Simulation summary

slab model of the antipolar orthorhombic Pbca HfO2 (100) surface (free-standing, 7 cation layers), indexed on a 10.0 × 5.2 × 5.0 Å cell, bare by r2SCAN+rVV10 (remark: not checked against measurements; the k-mesh can miss a band edge) => surface ionization potential on the side where the vacuum level lies higher 7.45 eV, lower of the two faces' vacuum levels minus the valence band edge energy 7.23 eV, electron affinity χ on the side with the higher vacuum level 3.13 eV, electron affinity of the surface with the lower vacuum level 2.91 eV, theoretical VBM–CBM gap (counting any surface states) 4.32 eV